Computed values

DFT-r2SCAN predicts that rhombohedral ordered ZnS0.2Te0.8 in #160 has an energy of formation of -0.60 eV/atom.
DFT-PBEsol predicts that CoCu in R-3m has an energy of formation of 0.14 eV/atom.
DFT-PBEsol predicts that Hf2WMoSi8 in Cmm2 has an energy of formation of -0.46 eV/atom.
SevenNet-l3i5 (machine-learned potential) gives orthorhombic Na2Mg2GeSe in #25 (remark: doubtful: it relaxed to a cell whose proportions differ from the given one's by over 8%) an energy of formation of -0.45 eV/atom.
DFT (LDA) gives Hf3ZrC3N in Pmmm (remark: doubtful: it includes the strain energy of another functional's geometry) an energy of formation of -1.44 eV/atom.
PET-MAD-S 1.6 (machine-learned potential) gives orthorhombic ZnPbS2 in #59 an energy of formation of -0.65 eV/atom.
PBEsol+D3 predicts that tetragonal ordered Mg0.5Cd0.5Se in #122 has an energy of formation of -0.90 eV/atom.
SevenNet-0+D3(BJ) (machine-learned potential) gives tetragonal Ba3HfSn2O9 in #123 an energy of formation of -2.75 eV/atom.
DFT-r2SCAN predicts that cubic Au3Zn in #221 has an energy of formation of -0.12 eV/atom.
SevenNet-l3i5 (machine-learned potential) predicts that tetragonal Sn2InTaO6 in #123 has an energy of formation of -1.70 eV/atom.
r2SCAN+D3(BJ) gives cubic BiAs (bismuth arsenide) in #216 (remark: doubtful: it includes the strain energy of another functional's geometry) an energy of formation of 0.31 eV/atom.
PBE+D3 gives orthorhombic InGa3Sb3As in #38 an energy of formation of -0.15 eV/atom.